First-principles data

With HSE06@PBE, we obtain for rhombohedral AlGaIn₂O₆ (space group R3) a calculated band-gap energy of 3.47 eV.
With DFT (PBE), we obtain for orthorhombic AlGaScN₃ (space group Cmmm) an average volume per atom of 10.1 Å³ per atom.
With PBE+D3(BJ), we obtain for orthorhombic AgKO₂ (space group Cmcm) a calculated lowest direct band-gap energy E_dir of 1.517 eV.
With GLLB-SC, we obtain for tetragonal MgCaNH (space group I4₁md) an electron effective mass m* of 0.74 m_0.
Calculations on zinc-blende AlP (space group F-43m) (+1.2% biaxial strain in the (110) plane) with DFT-LDA yield an average volume per atom of 20.5 Å³ per atom.
Calculations on W2MoVS8 (space group Pmm2) (+1.5% biaxial strain in the (010) plane) with PBE+D3(BJ) yield a maximum first-shell bond length around tungsten of 2.413 Å and an ε_⊥ (normal to the (010) plane) of -0.451 %.
With DFT (PBEsol), we obtain for Nb₄C₃Si MAX phase (ε_[0001] = -3%, uniaxial) (remark: doubtful) a near-Fermi-level density of states (DOS, window half-width ≈ 0.4 eV) of 0.364 states/eV per atom and an E_strained − E_unstrained of 8.219 meV atom⁻¹.
With DFT (PBEsol), we obtain for cubic Sc₄ZnCdO₈ (space group F4̄3m) a formation energy per atom of -2.95 eV per atom.
With DFT (PBE), we obtain for orthorhombic SnCoDy (space group Pnma) a formation energy per atom of -0.49 eV per atom.
With DFT (PBEsol), we obtain for cubic TiZrSr₂O₆ (space group Fm3̄m) (keeping the Ba₂ZrTiO₆ lattice) a lowest q = 0 optical phonon frequency ν_opt (minus sign if imaginary) of -115.9 1/cm, a direction-averaged optical dielectric constant of 5.406, an orientationally averaged refractive index in the long-wavelength limit of 2.325 and a birefringence Δn (n_e − n_o) of 0.000.
Calculations on a two-dimensional crystal of BiSbS₃ (under an in-plane biaxial strain of +3%) with PET-MAD-S 1.6 (machine-learned potential) yield an E_strained − E_unstrained of 12.27 meV atom⁻¹ and a mean in-plane 2D stress (positive = tensile) of 2.298 N/m.
With SevenNet-0 (machine-learned potential), we obtain for rhombohedral Ni₃CoSi₈ (space group R3̄m) an average volume per atom of 13.2 Å³ per atom.
With GFN1-xTB (tight binding), we obtain for tetragonal SnSi₇ (space group P4̄m2) (keeping the GeSi₇ lattice) an elastic constant C44 of 39.27 GPa, a VRH Poisson's ratio of 0.338, a polycrystalline P-wave velocity of 7.099 km s⁻¹, a transverse wave speed c_T in a polycrystalline solid of 3.513 km s⁻¹ and an elastic Debye temperature θ_D of 417.4 K.
With DFT (r2SCAN), we obtain for tetragonal MoW₃O₁₂ (space group P4/mmm) an a-axis lattice constant of 7.609 Å, a unit-cell parameter c of 3.804 Å, a D_calc of 6.329 g/cc and an average nearest-neighbor distance of 1.901 Å.
With DFT (PBEsol), we obtain for CaAuAs (space group P63/mmc) (+1% biaxial strain in the (10-10) plane) a lowest q = 0 optical phonon frequency ν_opt (minus sign if imaginary) of -29.07 1/cm.
Calculations on trigonal Cu₂Cd₃MgO₆ (space group P3m1) with PET-OMat-S (machine-learned potential) yield an average volume per atom of 14.0 Å³ per atom.
Measurements on CrN (Fm-3m) find a density of 6.14 g/cm³ (fcc) and a = 4.148 Å (NaCl type). With DFT (PBEsol), we obtain for cubic chromium(III) nitride (remark: not the ground state) a D_calc of 6.583 g/cc and an a-axis lattice constant of 4.053 Å.
Calculations on hexagonal Pd₆ZrGe₃Si₃ (space group P6̄m2) with DFT (PBEsol) yield a formation energy per atom of -0.46 eV per atom.
Calculations on tetragonal CoRuNbTi (space group P4mm) with PET-OMat-S (machine-learned potential) yield a formation energy per atom of -0.34 eV per atom.
Calculations on Ca3PbF8 (space group P4/mmm) (+3.6% shear strain between [110] and [001]) with DFT (r2SCAN) yield an electron effective mass m* of 1.29 m_0.
With PBE+D3(BJ), we obtain for orthorhombic Li₂NaF₃ (space group Immm) a m_h* (harmonic average over directions) of 2.316 m_0.
Calculations on monoclinic HfSn₂GeAs₄ (space group Cm) with PET-OMAD-S (machine-learned potential) yield an average volume per atom of 28.2 Å³ per atom.
In experiments on GeO2 (P42/mnm), the band gap is 4.6 eV (rutile). Calculations on rutile GeO2 (space group P42/mnm) with hybrid DFT (HSE06) yield a calculated lowest direct band-gap energy E_dir of 3.067 eV.
Calculations on rhombohedral Pt₃PdCo₃ (space group R3) (keeping the Co₃PdNi₃ lattice) with DFT (PBEsol) yield a magnetization M of 0.81 μ_B/atom.
Calculations on InSc2AlS6 (space group R3) with MACE-MPA-0 (machine-learned potential) yield an elastic constant C44 of 32.81 GPa, a VRH Poisson's ratio of 0.322, a polycrystalline P-wave velocity of 6.005 km s⁻¹, a transverse wave speed c_T in a polycrystalline solid of 3.078 km s⁻¹ and an elastic Debye temperature θ_D of 374.4 K.
Calculations on zinc-blende cadmium(II) telluride (ε_[001] = +3.6%, uniaxial) with PET-OMat-S+D3(BJ) (machine-learned potential) yield a lowest q = 0 optical phonon frequency ν_opt (minus sign if imaginary) of 137.9 1/cm.
Calculations on rhombohedral Zn₅Mg₂O₇ (space group R3m) with MACE-MPA-0 (machine-learned potential) yield an incompressibility of 126 GPa.
With DFT (PBEsol), we obtain for cubic GaIn₂Tb (space group Fm3̄m) (keeping the TbAg₂Ga lattice) a magnetization M of 1.44 μ_B/atom.
With SevenNet-l3i5 (machine-learned potential), we obtain for SnPb2Se2Te (space group P-3m1) (remark: without LO-TO splitting) a highest-frequency Γ mode without LO–TO splitting of 148 1/cm.
With PET-OMat-S+D3(BJ) (machine-learned potential), we obtain for hexagonal VCsBr₃ (space group P6₃/mmc) (+3% (0001) biaxial strain, out-of-plane dimension fixed) an E_strained − E_unstrained of 5.870 meV atom⁻¹ and a ⟨σ_∥⟩ (tension positive) of 0.909 GPa.
Calculations on trigonal Zn₈S₅Se₃ (space group P3m1) (ε_[11̄00] = -1%, uniaxial) with DFT (PBEsol) yield a m_h* (harmonic average over directions) of 0.395 m_0, an E_strained − E_unstrained of 0.616 meV atom⁻¹ and a σ (uniaxial, tension positive) of -0.835 GPa.
With optB88-vdW, we obtain for 1T-titanium(IV) telluride a near-Fermi-level density of states (DOS, window half-width ≈ 0.2 eV) of 0.467 states/eV per atom and an average Fermi velocity of 3.713 10⁵ m/s.